Computed values

With r2SCAN+rVV10 on r2SCAN geometries, we obtain for one impact of a neutral 5 eV H atom on surface obtained by adding 13.5 F atoms per nm² to pristine Si(100) with tilted dimers in p(2×2) order (along the surface normal, aiming point 0.1 Å from the uppermost Si atom, trajectory missing F 0.8 Å above the top by 1.30 Å and F 0.6 Å above the top by 1.50 Å, 0 K slab, at the instant of maximum force on the projectile) (remark: not checked against measurements; one trajectory, not a mean) a potential energy relative to the slab at rest and the projectile at infinity of 4.14 eV.